Simulation summary

Within DFT (r2SCAN), Gd2 Pt1 Ru1 (P4/mmm, no. 123) is found to have a m(Gd) of 7.10 μ_B, a m(Ru) of -0.55 μ_B and a m(Pt) of -0.10 μ_B. Cr1 Ni12 Ti3 (P4/mmm, no. 123) was studied in DFT (r2SCAN), where its m(Cr) equals 2.68 μ_B. Within DFT (r2SCAN), Ti3Mn4Ge4 (Immm) is found to have a m(Mn) of 2.91 μ_B. Rb3Cu2PuCl9 (C2/m) was studied in r²SCAN+rVV10, where its m(Cu) equals -0.29 μ_B and its m(Pu) equals 4.49 μ_B. Within r²SCAN+U, Ba2 Cu1 F14 Mn2 (C2/c, no. 15) is found to have a m(Cu) of -0.75 μ_B and a m(Mn) of 2.46 μ_B. Within DFT (r2SCAN), Li1 Np1 S1 Se1 (R3m, no. 160) is found to have a m(Np) of 3.67 μ_B, a m(Se) of -0.04 μ_B and a m(S) of -0.03 μ_B. Within DFT (r2SCAN), TiNbNi2Si4 (P4mm) is found to have a m(Ti) of 0.26 μ_B, a m(Nb) of 0.11 μ_B and a m(Ni) of 0.46 μ_B. Ag2 Mn1 S4 Tl1 (I-42m, no. 121) was studied in DFT (r2SCAN), where its m(Tl) equals -0.05 μ_B, its m(Ag) equals -0.06 μ_B, its m(Mn) equals 2.48 μ_B and its m(S) equals -0.11 μ_B.